DFT results

Compound & Symmetry & Theory & Result \\
\hline
In$_{6}$ReO$_{12}$ & R$\bar{3}$ & r2SCAN & hole effective mass in the ab plane 14 m_0; m*$_{h}$,∥c 11 m_0 \\
Li$_{8}$Fe$_{4}$O$_{11}$ & P1 & r²SCAN+U & m*$_{h}$ (12° off [1$\bar{1}$0]) 24 m_0; hole mass 19° off the c-axis 37 m_0 \\
NH$_{4}$NaMnP$_{2}$O$_{7}$·3H$_{2}$O & Cc & r²SCAN+U & m*$_{h}$,∥c 8.3 m_0 \\
Ba$_{3}$CaSi$_{2}$ & Ibam & r2SCAN & m$_{h}$* (∥ a) 0.34 m_0; m*$_{h}$,∥c 0.38 m_0; b-axis hole mass m$_{h}$,b 1.4 m_0 \\
SrVTeO6 & P-31c & r2SCAN & hole effective mass in the ab plane 5.2 m_0 \\
TbTaO4 & P2/c & r2SCAN & hole mass 38° off the c-axis 1.3 m_0; b-axis hole mass m$_{h}$,b 3.1 m_0; m$_{h}$ at 38° to the (100) plane normal 4.0 m_0 \\
Sr3Y2PuN6 & C2/m & r2SCAN & hole mass 13° off the c-axis 0.58 m_0; m$_{h}$ at 13° to the (100) plane normal 1.6 m_0; b-axis hole mass m$_{h}$,b 2.0 m_0 \\
CH$_{8}$N$_{3}$O$_{4}$PS & C2/c & r²SCAN+rVV10 & m*$_{h}$,∥c 3.4 m_0; b-axis hole mass m$_{h}$,b 4.8 m_0 \\
Li$_{4}$Mo$_{5}$O$_{17}$ & P$\bar{1}$ & r2SCAN & valence-band hole effective mass at an angle of 12° to a 12 m_0; hole mass 13° off the c-axis 47 m_0 \\
Gd(OH)Se & P2$_{1}$/m & r2SCAN & b-axis hole mass m$_{h}$,b 0.43 m_0; m$_{h}$* (∥ a) 1.2 m_0; effective hole mass along the ab-plane normal 20 m_0 \\
Cs$_{4}$AtCl$_{3}$ & Cmmm & r²SCAN+rVV10 & m*$_{h}$,∥c 0.96 m_0; m$_{h}$* (∥ a) 17 m_0 \\
HfTe$_{4}$Cl$_{6}$ & P$\bar{1}$ & r²SCAN+rVV10 & m*$_{h}$ (11° off [01$\bar{1}$]) 1.3 m_0; m$_{h}$ at 15° to the (100) plane normal 3.2 m_0; m*$_{h}$ (23° off [011]) 9.3 m_0 \\
AgBS2 & P21 & r2SCAN & b-axis hole mass m$_{h}$,b 1.3 m_0; m$_{h}$ at 19° to the (100) plane normal 2.0 m_0; hole mass 19° off the c-axis 2.4 m_0 \\
Cs$_{2}$U$_{2}$S$_{5}$ & Cmce & r²SCAN+rVV10 & b-axis hole mass m$_{h}$,b 7.5 m_0; m*$_{h}$,∥c 7.6 m_0 \\
Ba$_{11}$Os$_{4}$O$_{24}$ & I4$_{1}$/a & r2SCAN & hole effective mass in the ab plane 23 m_0; m*$_{h}$,∥c 16 m_0 \\
Cs$_{5}$BrCl$_{4}$ & I4/m & r²SCAN+rVV10 & m*$_{h}$,∥c 0.58 m_0 \\
Tl$_{2}$PbPu$_{3}$O$_{12}$ & C2 & r2SCAN & b-axis hole mass m$_{h}$,b 3.8 m_0; m*$_{h}$,∥c 14 m_0 \\
K3Gd(BO3)2 & Pnnm & r2SCAN & m*$_{h}$,∥c 1.6 m_0; b-axis hole mass m$_{h}$,b 1.8 m_0; m$_{h}$* (∥ a) 11 m_0 \\
Ba2PaP3 & C2/m & r²SCAN+rVV10 & m*$_{h}$ (7° off [10$\bar{1}$]) 0.54 m_0; b-axis hole mass m$_{h}$,b 2.3 m_0; m*$_{h}$ (5° off [101]) 3.0 m_0 \\
C$_{14}$H$_{8}$I$_{2}$N$_{4}$ & P2$_{1}$/c & r²SCAN+rVV10 & b-axis hole mass m$_{h}$,b 4.7 m_0; m$_{h}$* (∥ a) 7.1 m_0 \\
gadolinium orthogallate (GdGaO$_{3}$) & R$\bar{3}$c & r2SCAN & hole effective mass in the ab plane 2.5 m_0; m*$_{h}$,∥c 1.4 m_0 \\
Y$_{2}$Cu$_{2}$O$_{5}$ & Pna2$_{1}$ & r2SCAN & m$_{h}$* (∥ a) 11 m_0; m*$_{h}$,∥c 11 m_0; b-axis hole mass m$_{h}$,b 17 m_0 \\
strontium pentafluoroaluminate (SrAlF$_{5}$) & P2$_{1}$/c & r2SCAN & hole mass m$_{h}$ (⊥ to that direction) 30 m_0 \\
Cs$_{3}$Rb$_{2}$PuO$_{6}$ & C2/m & r2SCAN & m*$_{h}$ (11° off [101]) 1.8 m_0; b-axis hole mass m$_{h}$,b 3.6 m_0; m*$_{h}$ (11° off [10$\bar{1}$]) 4.5 m_0 \\
TmSbO4 & P21/c & r2SCAN & m*$_{h}$ (19° off [101]) 3.9 m_0; b-axis hole mass m$_{h}$,b 4.6 m_0; m*$_{h}$ (20° off [10$\bar{1}$]) 7.5 m_0 \\
Mg$_{30}$CoSnO$_{32}$ & P4/mmm & r²SCAN+U & m*$_{h}$,∥c 1.6 m_0 \\
Mn$_{2}$GeI$_{6}$ & P$\bar{3}$1m & r²SCAN+U+rVV10 & hole effective mass in the ab plane 2.1 m_0; m*$_{h}$,∥c 1.1 m_0 \\
Cu$_{2}$AuF$_{6}$ & C2/c & r2SCAN & hole mass 17° off the c-axis 21 m_0 \\
rhombohedral Sr₄Ce₃PuN₈ & R3̄m & r2SCAN & hole effective mass in the ab plane 1.0 m_0; m*$_{h}$,∥c 2.9 m_0 \\
C$_{12}$H$_{14}$N$_{4}$S$_{2}$ & P$\bar{1}$ & r²SCAN+rVV10 & m*$_{h}$ (7° off [1$\bar{1}$1]) 0.97 m_0; valence-band hole effective mass at an angle of 17° to a 4.2 m_0; m*$_{h}$ (10° off [1$\bar{1}$$\bar{1}$]) 14 m_0 \\
Sr3Fe3TaSi2O14 & P321 & r²SCAN+U & hole effective mass in the ab plane 6.8 m_0; m*$_{h}$,∥c 3.8 m_0 \\
Na$_{2}$Ge$_{2}$Se$_{5}$ & Pna2$_{1}$ & r²SCAN+rVV10 & m*$_{h}$,∥c 1.9 m_0; b-axis hole mass m$_{h}$,b 1.9 m_0; m$_{h}$* (∥ a) 17 m_0 \\